Simulation summary

| crystal | space group | method | formation energy [eV atom⁻¹] |
|---|---|---|---|
| InGa2TeSe2 | P3m1 | r2SCAN+D3(BJ) | -0.56 |
| Al₈Zr₃Lu | P3m1, No. 156 | r2SCAN+D3(BJ) | -0.60 |